Calculated properties

At the DFT (r2SCAN) level, the (001) surface of BaAg4Al4 (I422) shows a WF of 3.6 eV.
According to DFT (r2SCAN), the (103) intermetallic Re5Al3 surface (P4/mmm) has a WF of 4.7 eV.
According to DFT (r2SCAN), the (10-11) intermetallic Mg2Pd surface (P6_222) has a WF of 3.4 eV.
According to DFT (r2SCAN), the (112) intermetallic LiAl3 surface (I4/mmm) has a WF of 3.9 eV.
According to DFT (r2SCAN), the (001) surface of V2H (C2/m) (another cut) has a WF of 4.7 eV.
According to r²SCAN+rVV10, the (11-21) intermetallic AcMg2Bi2 surface (P-3m1) has a WF of 3.5 eV.
At the r²SCAN+rVV10 level, the (021) InGeTe2 surface (P2_1/c) shows a WF of 4.6 eV.
According to DFT (r2SCAN), the (001) surface of palladium gold oxide (Pd5Au2O8) (P-1) has a WF of 6.4 eV.
According to DFT (r2SCAN), the (113) surface of sodium silver oxide (Na4Ag2O) (P4/nmm) has a WF of 2.6 eV.
According to DFT (r2SCAN), the (010) intermetallic ScPtCd surface (Cmcm) has a WF of 3.6 eV.
At the DFT (r2SCAN) level, the (11-22) surface of tungsten phosphide (WP) (P-6m2) shows a WF of 4.7 eV.
According to DFT (PBEsol), the (107) intermetallic Ni2Ir2Pt surface (I4/mmm) (ISPIN = 1) has a WF of 5.3 eV.
At the DFT (r2SCAN) level, the (010) intermetallic Ta2WRe surface (Cmmm) shows a WF of 4.9 eV.
According to DFT (PBEsol), the (100) surface of Ti4ON4 (I4/m) has a WF of 4.0 eV.
According to DFT (r2SCAN), the (001) orthorhombic Ruddlesden–Popper La4310 surface (Cmce) has a WF of 5.0 eV.
At the DFT (r2SCAN) level, the (312) intermetallic ErZr2TaRu4 surface (P4/mmm) shows a WF of 3.3 eV.